Calculated properties

Crystal & System & Theory & Remark & Bader charge of Ta (ground state) [e] & Bader charge of Ta (with the core hole, counting its charge) [e] & Adsorbate's gain of Bader electrons with the core hole (which overstates the charge transfer) \\
\hline
bare monoclinic HfO2(001) & Ta atom (in Cl4Ta; bonded to 4 Cl, and to 2 O of the surface) of reacted TaCl5 (split into Cl4Ta (on Hf and O) and Cl (on Hf)), coverage 0.95 per nm² & r²SCAN on r²SCAN+rVV10 geometries & the surface is metastable, as it has a lower form; other products may be lower & 2.68 & 2.43 & 0.49 \\